DFT results

Crystal	System	Functional	Remark	Result
wurtzite-type AlN with calcium substituted on 8.33% and tin on 8.33% of the cation sites	cell relaxed to zero stress, single Al<sub>40</sub>Ca<sub>4</sub>Sn<sub>4</sub>N<sub>48</sub> SQS, all units switched together via the layered hexagonal phase	DFT (PBEsol)	not checked against measurements	ferroelectric switching barrier 203.8 meV per formula unit; E<sub>reversed</sub> − E<sub>initial</sub> (dopants fixed in place) 5.7 meV per formula unit; c-axis spontaneous polarization, half the polarization change on switching 126.3 μC/cm²
wurtzite-type GaN with magnesium substituted on 16.7% and titanium on 16.7% of the cation sites	(0001) film under 0% biaxial strain, one quasirandom Ga<sub>32</sub>Mg<sub>8</sub>Ti<sub>8</sub>N<sub>48</sub> supercell, lowest of the unconstrained polarization-reversal paths found, 48 f.u. reversed	r2SCAN+rVV10	not checked against measurements	ferroelectric switching barrier 95.2 meV per formula unit
Tb-doped polar orthorhombic Hf<sub>0.5</sub>Zr<sub>0.5</sub>O<sub>2</sub> (Pca2₁) with Tb on 6.25% of cation sites and charge-compensating vacancies on 1.56% of O sites	σ = 0, one Hf<sub>15</sub>Zr<sub>15</sub>Tb<sub>2</sub>O<sub>63</sub> SQS supercell, coherent polarization reversal with polar/spacer layer exchange	DFT (r2SCAN)	not checked against measurements	ferroelectric switching barrier 47.9 meV per formula unit; E<sub>reversed</sub> − E<sub>initial</sub> (dopants fixed in place) 16.9 meV per formula unit; c-axis spontaneous polarization, half the polarization change on switching 46.4 μC/cm²
polar orthorhombic (Pca21) ZrO<sub>2</sub> with Y on 6.25% of the cation sites and Mo on 3.12% of the cation sites	zero external stress, single Zr<sub>29</sub>Y<sub>2</sub>MoO<sub>64</sub> SQS cell, concerted ferroelectric switching by O migration across the cation layers via Pbcm	r2SCAN+rVV10	not checked against measurements	ferroelectric switching barrier 126.1 meV per formula unit; E<sub>reversed</sub> − E<sub>initial</sub> (dopants fixed in place) 1.5 meV per formula unit; c-axis spontaneous polarization, half the polarization change on switching 66.8 μC/cm²
wurtzite GaN with Dy on 4.17% of the cation sites	stress-free, one quasi-random Ga46Dy2N48 cell, uniform polarization reversal through the layered hexagonal structure	DFT (r2SCAN)	not checked against measurements	ferroelectric switching barrier 462.7 meV per formula unit; E<sub>reversed</sub> − E<sub>initial</sub> (dopants fixed in place) 0.0 meV per formula unit; c-axis spontaneous polarization, half the polarization change on switching 130.7 μC/cm²
wurtzite-type AlN with boron substituted on 4.17% and gadolinium on 4.17% of the cation sites	fully relaxed, one Al<sub>44</sub>B<sub>2</sub>Gd<sub>2</sub>N<sub>48</sub> SQS, lowest unconstrained polarization switching pathway found for 48 f.u.	r2SCAN+rVV10	not checked against measurements	ferroelectric switching barrier 76.0 meV per formula unit
polar orthorhombic (Pca21) Hf0.5Zr0.5O2 with La on 12.5% of the cation sites and compensating vacancies on 3.12% of the O sites	(001) film at +2% biaxial strain, one quasi-random Hf14Zr14La4O62 cell, uniform polarization reversal with oxygen crossing the cation planes, through Pbcm	DFT (LDA)	not checked against measurements; the polar phase is strongly distorted; includes an atom's hop to another site	ferroelectric switching barrier 165.8 meV per formula unit; E<sub>reversed</sub> − E<sub>initial</sub> (dopants fixed in place) 48.4 meV per formula unit; c-axis spontaneous polarization, half the polarization change on switching 76.7 μC/cm²
Be-doped polar orthorhombic Hf<sub>0.5</sub>Zr<sub>0.5</sub>O<sub>2</sub> (Pca2₁) with Be on 3.12% of cation sites and charge-compensating vacancies on 1.56% of O sites	biaxially strained (+2%) (001) film, single Zr<sub>16</sub>Hf<sub>15</sub>BeO<sub>63</sub> SQS, coherent polarization reversal by exchange of the polar and nonpolar spacer layers	DFT (PBEsol)	not checked against measurements	ferroelectric switching barrier 23.0 meV per formula unit; E<sub>reversed</sub> − E<sub>initial</sub> (dopants fixed in place) -3.1 meV per formula unit; c-axis spontaneous polarization, half the polarization change on switching 41.1 μC/cm²
polar orthorhombic HfO<sub>2</sub> (space group 29) with a cation-site Ti fraction of 12.5%	(111) epitaxial film, biaxial strain of 0%, alloy modelled by one Hf<sub>28</sub>Ti<sub>4</sub>O<sub>64</sub> SQS, spatially uniform switching by oxygen transit through the metal planes, via Pbcm	DFT (LDA)	not checked against measurements	ferroelectric switching barrier 134.3 meV per formula unit; E<sub>reversed</sub> − E<sub>initial</sub> (dopants fixed in place) 0.0 meV per formula unit; c-axis spontaneous polarization, half the polarization change on switching 67.6 μC/cm²
Hf<sub>0.5</sub>Zr<sub>0.5</sub>O<sub>2</sub> (Pca2₁)	(101) film under +2% biaxial strain, one quasirandom Hf<sub>16</sub>Zr<sub>16</sub>O<sub>64</sub> supercell, lowest of the unconstrained polarization-reversal paths found, 32 f.u. reversed	DFT (r2SCAN)	not checked against measurements; its saddle is one of uniform reversal	ferroelectric switching barrier 37.7 meV per formula unit
wurtzite ZnO with Li on 16.7% of the cation sites and In on 16.7% of the cation sites	stress-free, one quasi-random Zn32Li8In8O48 cell, uniform polarization reversal through the layered hexagonal structure	DFT (LDA)	not checked against measurements	ferroelectric switching barrier 55.9 meV per formula unit; E<sub>reversed</sub> − E<sub>initial</sub> (dopants fixed in place) -0.7 meV per formula unit; c-axis spontaneous polarization, half the polarization change on switching 79.4 μC/cm²
Gd-doped polar orthorhombic HfO<sub>2</sub> (Pca2₁) with Gd on 12.5% of cation sites and charge-compensating vacancies on 3.12% of O sites	(111) epitaxial film, biaxial strain of +2%, alloy modelled by one Hf<sub>28</sub>Gd<sub>4</sub>O<sub>62</sub> SQS, spatially uniform switching by oxygen transit through the metal planes, via Pbcm	DFT (r2SCAN)	not checked against measurements	ferroelectric switching barrier 193.1 meV per formula unit; E<sub>reversed</sub> − E<sub>initial</sub> (dopants fixed in place) 26.9 meV per formula unit; c-axis spontaneous polarization, half the polarization change on switching 75.4 μC/cm²
Ga-doped polar orthorhombic Hf<sub>0.5</sub>Zr<sub>0.5</sub>O<sub>2</sub> (Pca2₁) with Ga on 12.5% of cation sites and charge-compensating vacancies on 3.12% of O sites	(111) epitaxial film, biaxial strain of +2%, alloy modelled by one Hf<sub>14</sub>Zr<sub>14</sub>Ga<sub>4</sub>O<sub>62</sub> SQS, spatially uniform switching by oxygen transit through the metal planes, via Pbcm	r2SCAN+rVV10	not checked against measurements; the polar phase is strongly distorted; includes an atom's hop to another site	ferroelectric switching barrier 139.4 meV per formula unit; E<sub>reversed</sub> − E<sub>initial</sub> (dopants fixed in place) 3.1 meV per formula unit; c-axis spontaneous polarization, half the polarization change on switching 81.9 μC/cm²; P<sub>s</sub> along the film normal 46.2 μC/cm²
wurtzite AlN containing 33.3 at.% yttrium relative to total cations	(0001) thin film, in-plane biaxial strain +3%, one Al<sub>32</sub>Y<sub>16</sub>N<sub>48</sub> quasirandom supercell, homogeneous ferroelectric switching along the path through the planar h-BN-like configuration	HSE06 on r2SCAN+rVV10 geometries	not checked against measurements	ferroelectric switching barrier 186.8 meV per formula unit
La- and Cl-doped o-Hf<sub>0.5</sub>Zr<sub>0.5</sub>O<sub>2</sub> (Pca2₁), La on 6.25% of cation sites and Cl on 3.12% of anion sites	zero stress, single Hf<sub>15</sub>Zr<sub>15</sub>La<sub>2</sub>O<sub>62</sub>Cl<sub>2</sub> SQS, homogeneous polarization switching via the tetragonal phase	HSE06 on r2SCAN+rVV10 geometries	not checked against measurements; the tetragonal structure is distorted	ferroelectric switching barrier 68.8 meV per formula unit
polar orthorhombic (Pca21) HfO2 with Sc on 12.5% of the cation sites and Mo on 6.25% of the cation sites	stress-free, one quasi-random Hf26Sc4Mo2O64 cell, uniform polarization reversal through the tetragonal structure	HSE06 on r2SCAN+rVV10 geometries	not checked against measurements; the tetragonal structure is distorted	ferroelectric switching barrier 39.5 meV per formula unit
Y- and H-doped o-Hf<sub>0.5</sub>Zr<sub>0.5</sub>O<sub>2</sub> (Pca2₁), Y on 3.12% of cation sites and H on 1.56% of anion sites	σ = 0, one Zr<sub>16</sub>Hf<sub>15</sub>YO<sub>63</sub>H SQS supercell, coherent polarization reversal with polar/spacer layer exchange	DFT (r2SCAN)	not checked against measurements; another path to the same state is lower	ferroelectric switching barrier 72.1 meV per formula unit
wurtzite GaN containing 8.33 at.% indium relative to total cations	(0001) film under +1% biaxial strain, one quasirandom Ga<sub>44</sub>In<sub>4</sub>N<sub>48</sub> supercell, lowest of the unconstrained polarization-reversal paths found, 48 f.u. reversed	r2SCAN+rVV10	not checked against measurements	ferroelectric switching barrier 112.8 meV per formula unit
wurtzite-type GaN with magnesium substituted on 16.7% and silicon on 16.7% of the cation sites	(0001) film under -2% biaxial strain, one quasirandom Ga<sub>32</sub>Mg<sub>8</sub>Si<sub>8</sub>N<sub>48</sub> supercell, lowest of the unconstrained polarization-reversal paths found, 48 f.u. reversed	HSE06 on r2SCAN+rVV10 geometries	not checked against measurements	ferroelectric switching barrier 105.3 meV per formula unit
wurtzite-type AlN with magnesium substituted on 16.7% and zirconium on 16.7% of the cation sites	(0001) film under -1% biaxial strain, one quasirandom Al<sub>32</sub>Mg<sub>8</sub>Zr<sub>8</sub>N<sub>48</sub> supercell, lowest of the unconstrained polarization-reversal paths found, 48 f.u. reversed	r2SCAN+rVV10	not checked against measurements	ferroelectric switching barrier 65.6 meV per formula unit
wurtzite-type GaN with beryllium substituted on 8.33% and silicon on 8.33% of the cation sites	fully relaxed, one Ga<sub>40</sub>Be<sub>4</sub>Si<sub>4</sub>N<sub>48</sub> SQS, lowest unconstrained polarization switching pathway found for 48 f.u.	r2SCAN+rVV10	not checked against measurements	ferroelectric switching barrier 104.9 meV per formula unit
wurtzite-type GaN with beryllium substituted on 16.7% and silicon on 16.7% of the cation sites	cell relaxed to zero stress, single Ga<sub>32</sub>Be<sub>8</sub>Si<sub>8</sub>N<sub>48</sub> SQS, all units switched together via the layered hexagonal phase	DFT (LDA)	not checked against measurements	ferroelectric switching barrier 476.4 meV per formula unit; E<sub>reversed</sub> − E<sub>initial</sub> (dopants fixed in place) 1.9 meV per formula unit; c-axis spontaneous polarization, half the polarization change on switching 144.9 μC/cm²
wurtzite-type Al<sub>0.75</sub>Sc<sub>0.25</sub>N with calcium substituted on 8.33% and zirconium on 8.33% of the cation sites	fully relaxed, one Al<sub>28</sub>Sc<sub>12</sub>Zr<sub>4</sub>Ca<sub>4</sub>N<sub>48</sub> SQS, lowest unconstrained polarization switching pathway found for 48 f.u.	r2SCAN+rVV10	not checked against measurements	ferroelectric switching barrier 49.1 meV per formula unit
wurtzite-type AlN with strontium substituted on 12.5% and germanium on 12.5% of the cation sites	fully relaxed, one Al<sub>36</sub>Sr<sub>6</sub>Ge<sub>6</sub>N<sub>48</sub> SQS, lowest unconstrained polarization switching pathway found for 48 f.u.	DFT (LDA)	not checked against measurements	ferroelectric switching barrier 67.2 meV per formula unit
wurtzite ZnO containing 25 at.% beryllium relative to total cations	(0001) film under 0% biaxial strain, one quasirandom Zn<sub>36</sub>Be<sub>12</sub>O<sub>48</sub> supercell, lowest of the unconstrained polarization-reversal paths found, 48 f.u. reversed	HSE06 on r2SCAN+rVV10 geometries	not checked against measurements	ferroelectric switching barrier 38.9 meV per formula unit
Ba-doped polar orthorhombic Hf<sub>0.5</sub>Zr<sub>0.5</sub>O<sub>2</sub> (Pca2₁) with Ba on 3.12% of cation sites and charge-compensating vacancies on 1.56% of O sites	(001) epitaxial film, biaxial strain of +1%, alloy modelled by one Zr<sub>16</sub>Hf<sub>15</sub>BaO<sub>63</sub> SQS, spatially uniform switching by oxygen transit through the metal planes, via Pbcm	r2SCAN+rVV10	not checked against measurements	ferroelectric switching barrier 147.4 meV per formula unit; E<sub>reversed</sub> − E<sub>initial</sub> (dopants fixed in place) 0.9 meV per formula unit; c-axis spontaneous polarization, half the polarization change on switching 65.5 μC/cm²
Lu-doped polar orthorhombic Hf<sub>0.5</sub>Zr<sub>0.5</sub>O<sub>2</sub> (Pca2₁) with Lu on 6.25% of cation sites and charge-compensating vacancies on 1.56% of O sites	(111) epitaxial film, biaxial strain of 0%, alloy modelled by one Hf<sub>15</sub>Zr<sub>15</sub>Lu<sub>2</sub>O<sub>63</sub> SQS, spatially uniform switching by oxygen transit through the metal planes, via Pbcm	DFT (r2SCAN)	not checked against measurements	ferroelectric switching barrier 164.0 meV per formula unit; E<sub>reversed</sub> − E<sub>initial</sub> (dopants fixed in place) 3.1 meV per formula unit; c-axis spontaneous polarization, half the polarization change on switching 67.6 μC/cm²
Mg-doped polar orthorhombic Hf<sub>0.75</sub>Zr<sub>0.25</sub>O<sub>2</sub> (Pca2₁) with Mg on 3.12% of cation sites and charge-compensating vacancies on 1.56% of O sites	σ = 0, one Hf<sub>23</sub>Zr<sub>8</sub>MgO<sub>63</sub> SQS supercell, coherent polarization reversal with polar/spacer layer exchange	HSE06 on r2SCAN+rVV10 geometries	not checked against measurements; may be too low, as this method's own top may lie elsewhere; another path to the same state is lower	ferroelectric switching barrier 56.8 meV per formula unit
Y-doped polar orthorhombic HfO<sub>2</sub> (Pca2₁) with Y on 6.25% of cation sites and charge-compensating vacancies on 1.56% of O sites	biaxially strained (+1%) (001) film, single Hf<sub>30</sub>Y<sub>2</sub>O<sub>63</sub> SQS, coherent polarization reversal by exchange of the polar and nonpolar spacer layers	r2SCAN+rVV10	not checked against measurements	ferroelectric switching barrier 37.7 meV per formula unit; E<sub>reversed</sub> − E<sub>initial</sub> (dopants fixed in place) 13.5 meV per formula unit; c-axis spontaneous polarization, half the polarization change on switching 45.9 μC/cm²
polar orthorhombic (Pca21) HfO<sub>2</sub> with Al on 6.25% of the cation sites and Nb on 6.25% of the cation sites	(001) film, 0% biaxial strain, Hf<sub>28</sub>Al<sub>2</sub>Nb<sub>2</sub>O<sub>64</sub> SQS cell, homogeneous polarization switching via the tetragonal phase	r2SCAN+rVV10	not checked against measurements; the tetragonal structure is distorted	ferroelectric switching barrier 51.1 meV per formula unit; E<sub>reversed</sub> − E<sub>initial</sub> (dopants fixed in place) 3.1 meV per formula unit; c-axis spontaneous polarization, half the polarization change on switching 49.2 μC/cm²
polar orthorhombic (Pca21) ZrO2 with Y on 6.25% of the cation sites and V on 6.25% of the cation sites	stress-free, one quasi-random Zr28Y2V2O64 cell, uniform polarization reversal with oxygen crossing the cation planes, through Pbcm	DFT (LDA)	not checked against measurements	ferroelectric switching barrier 102.2 meV per formula unit; E<sub>reversed</sub> − E<sub>initial</sub> (dopants fixed in place) 5.8 meV per formula unit; c-axis spontaneous polarization, half the polarization change on switching 72.8 μC/cm²
Sc-doped polar orthorhombic HfO<sub>2</sub> (Pca2₁) with Sc on 6.25% of cation sites and charge-compensating vacancies on 1.56% of O sites	(111) film, -2% biaxial strain, Hf<sub>30</sub>Sc<sub>2</sub>O<sub>63</sub> SQS cell, homogeneous polarization switching via the tetragonal phase	DFT (PBEsol)	not checked against measurements; the tetragonal structure is no minimum here, so the path may pass by others	ferroelectric switching barrier 51.2 meV per formula unit; E<sub>reversed</sub> − E<sub>initial</sub> (dopants fixed in place) 2.6 meV per formula unit; c-axis spontaneous polarization, half the polarization change on switching 53.9 μC/cm²